First-principles data

At the harmonic transition-state theory on r2SCAN+rVV10//rev-vdW-DF2 level, surface decomposition of CH3NH* to CH2NH* + H* on the Si termination of tetragonal-phase WSi2(112) (remark: the same calculation in rev-vdW-DF2 missed its lab check on barriers) shows a log10(k_1/s⁻¹), forward step, T = 200 °C of -0.5, a log10(k_1/s⁻¹), forward step, T = 300 °C of 1.6, a log10(k_1/s⁻¹), forward step, T = 400 °C of 3.1 and a log10 k_b (s⁻¹ per site, unit coverages) at 300 °C of 3.3.

According to RPBE//rev-vdW-DF2, the reaction Ni(iPr-amd)2* + H* → Ni(iPr-amd)* + HiPr-amd* on Al/Ni-terminated NiAl(110) (HiPr-amd: N,N'-diisopropylacetamidine, iPr-amd: N,N'-diisopropylacetamidinate) (remark: this method puts whole depositions too far uphill) has a Δ_rE for separately adsorbed species of -2.15 eV.

According to scalar-relativistic r2SCAN, an isolated pair of neutral F and Rh atoms (lowest electronic state found, positive if the Rh end is positive) has an electric dipole moment at an internuclear distance of 1.1 Å of -2.70 D, an electric dipole moment at an internuclear distance of 1.2 Å of -1.69 D, an electric dipole moment at an internuclear distance of 1.3 Å of -0.58 D, an electric dipole moment at an internuclear distance of 1.4 Å of 0.53 D, an electric dipole moment at an internuclear distance of 1.5 Å of 1.23 D and an electric dipole moment at an internuclear distance of 1.6 Å of 2.15 D.

At the HISS level, O_i in a-In-Zn-O (In:Zn = 5:1) (site geometry at q = 0: peroxide, O(1)–In 2.11, 2.17 Å, O(2)–In 2.12, 2.16 Å, E_F = E_C, ½O2 reference) (remark: a learned potential made the glass; not checked against measurements, and a related check on crystals missed; a single hole may be bound too weakly; one site in one model; includes a lasting rearrangement of the glass; a lower form of another sort isn't counted) shows a defect formation energy, q = -1 of 0.47 eV.

According to r2SCAN+rVV10, the etch step SF4(g) → F (on 1 Ga) + SF3 (on 1 O) (SF4 breaking its S-F bond) on bare a-InGaZnO4 (1.16 nm² slab model) (remark: not checked against measurements; no saddle was found; one patch of a glass that a learned potential made; the barrier from the intact adsorbed state is unknown) has a barrier height above the first point on the reaction path of 0.00 eV.

At the PBEsol + Kubo-Greenwood level, O atoms randomly occupying interstitial sites in ruthenium metal in P6_3/mmc (defect-to-lattice-site ratio 3.1:100, frozen ions, orientationally averaged) (remark: not checked against measurements) shows a residual electrical resistivity of 19.0 μΩ-cm and a ratio of residual resistivity ρ_0 to defect content of 6.1 μΩ cm per % of sites.

At the HISS level, the O-site N dopant in amorphous InGaZnO (In/Ga/Zn = 1/3/2) (per-site values, averaged) (remark: a learned potential made the glass; not checked against measurements, and a related check on crystals missed; a single hole may be bound too weakly) shows a donor ionization energy (0/+) of 1.74 eV, a (−/0) defect level below the bottom of the conduction band of 1.44 eV, a (0/+) defect level above the top of the valence band of 2.02 eV and an acceptor ionization energy (−/0) of 2.31 eV.

According to PBE0-D3(BJ)//ωB97X-D3(BJ), dissociative electron capture by gaseous SnF3Cl to give SnF3⁻ and atomic chlorine (remark: not checked against measurements) has a minimum energy thermochemically required for the reaction at 0 K of -0.53 eV.

According to r2SCAN + a Boltzmann size-effect model, antifluorite diiridium phosphide (monocrystalline with (110) top facet, current flow in the plane of that facet and normal to [1-10], zero surface specularity) (remark: not checked against measurements; its bulk resistivity comes from a calculation that missed its lab check; the lattice has imaginary phonons at 295 K in one or more functionals) has a ρ(295 K) of a square wire, w = h = 5 nm of 18.5 μΩ-cm, a ρ(295 K) of a square wire, w = h = 10 nm of 11.1 μΩ-cm and a ρ(295 K) of a square wire, w = h = 20 nm of 7.34 μΩ-cm.

According to r2SCAN-D4//ωB97X-D3(BJ), gaseous AsO2Cl (name: chlorodioxoarsenic) (remark: not checked against measurements) has a vertical IP of 11.64 eV, an adiabatic ionisation energy of 11.39 eV, an EA_vert of 1.40 eV, an electron affinity (adiabatic) of 3.09 eV and a vertical photodetachment energy of the anion of 3.98 eV.

According to HSE06, B_Se in free-standing monolayer 2H-WSe2 (remark: such values missed their lab check) has a (0/+) defect level above the top of the valence band of -0.11 eV, a donor ionization energy (0/+) of 2.19 eV, a (+1/0) charge transition level relative to the vacuum level of -5.58 eV, an acceptor ionization energy (−/0) of 0.73 eV, a (−/0) defect level below the bottom of the conduction band of 1.35 eV and a (0/-1) charge transition level relative to the vacuum level of -4.75 eV.

At the LAK + Boltzmann transport with a constant mean free path level, CsCl-type LuPd (relaxed using the r2SCAN functional) (remark: the same calculation in r2SCAN missed its lab check) shows an apparent carrier conc. n_Hall at 295 K (from magnitude of avg. R_H) of 9.19 ×10²² cm⁻³ and a Hall mobility at 295 K normalized to a 1 nm mean free path of 0.809 cm² V⁻¹ s⁻¹.

According to one-shot HSE06 on r2SCAN+rVV10 orbitals and geometries, a free-standing (111) film of 5 cation layers cut from monoclinic (P21/c) Hf0.5Zr0.5O2 (Hf and Zr in alternate planes, with 1 H2O taken up on each face per 49 Å² cell) (remark: not checked against measurements; sensitive to the arrangement of H; the k-mesh can miss a band edge) has an IP (surface with the higher vacuum level) of 7.78 eV, a depth of the valence band maximum below the lower of the two surface vacuum levels of 7.75 eV, a higher-vacuum-level-side electron affinity of 2.22 eV, an electron affinity relative to the lower of the film's two vacuum levels of 2.19 eV and a calculated band-gap energy (counting any surface states) of 5.6 eV.

At the r²SCAN level, a Zn atom (bonded to 4 O; 2.49 Å from the defect) at interstitial H (charge -1; as H on metal; nearest metals In at 1.9 Å, In at 2.0 Å, Zn at 2.5 Å, Ga at 2.7 Å and Zn at 3.1 Å) in amorphous In-Ga-Zn oxide (In:Ga:Zn = 2:2:1) (remark: not checked against measurements; a learned potential made the glass; usually not the lowest form at this charge; includes a lasting rearrangement of the glass; without the cell's charged background, about 0.2 eV higher per unit of positive charge; with the core hole its sign may differ) shows an initial-state chemical shift of the Zn 1s binding energy from its mean in the defect-free film of 0.04 eV and a ΔE_B(Zn 1s, initial state) with respect to the same site in the defect-free cell of 0.25 eV.

According to DD-PBE0, interstitial O in amorphous In-Zn oxide (In:Zn = 2:1) (at a site where it rests at charge 0 as a peroxide ion, with O bonded to Zn at 2.02 Å, In at 2.31 Å, and O bonded to In at 2.12 Å, Zn at 2.15 Å, Zn at 2.16 Å) (remark: a learned potential made the glass; not checked against measurements, and a related check on crystals missed; a single hole may be bound too weakly; one site in one model; a lower form of another sort isn't counted) has a (−/0) defect level below the bottom of the conduction band of 0.24 eV, a (2−/−) defect level below the bottom of the conduction band of 1.31 eV, an acceptor ionization energy (−/0) of 2.24 eV and a (2−/−) defect level above the top of the valence band of 1.18 eV.

According to RPBE//rev-vdW-DF2, the elementary step *SiI2N(C(CH3)(NCH(CH3)2))(CH(CH3)2) → *SiIN(C(CH3)(NCH(CH3)2))(CH(CH3)2) + *I on the Co/Si termination of CoSi(100) (remark: close to its periodic image, so may depend on the cell's size; no saddle, as the path falls straight to the products) has an activation energy along the proposed path, from the adsorbed reactant of 0.03 eV.